First-principles data

Ga$_5$Ti$_3$ in Pmmm by r2SCAN => average volume per atom 15.4 Å3/atom
Ba2AgSe3 in Cmcm by r2SCAN+rVV10 => Fermi-level density of states 0.62 per eV per atom
ReK$_2$Cl$_5$F in I4mm by r2SCAN+rVV10 => average Bader volume of K 21.6 Å^3, average Bader volume of Re 12.8 Å^3, average Bader volume of Cl 29.2 Å^3, average Bader volume of F 18.6 Å^3
IrSc$_2$Y in Pnma by r2SCAN => Fermi-level density of states 0.94 per eV per atom
Ta$_2$TiS$_4$ in C2/m by r2SCAN => elastic modulus c$_{46}$ 13.7 GPa
Ga$_3$PdBa$_2$ in Fmmm by r2SCAN => average Bader volume of Ba 29.3 Å^3, average Bader volume of Pd 29.3 Å^3, average Bader volume of Ga 27.0 Å^3
K2TlGdI6 in C2 by r2SCAN+rVV10 => valence-band hole effective mass at an angle of 8° to c 1.5 mₑ, effective hole mass parallel to b 3.1 mₑ, hole effective mass at 8° from the normal to the bc plane 9.3 mₑ
HgMoCl5 in P-1 by r2SCAN+U+rVV10 => magnetization M 0.00 Bohr magnetons per atom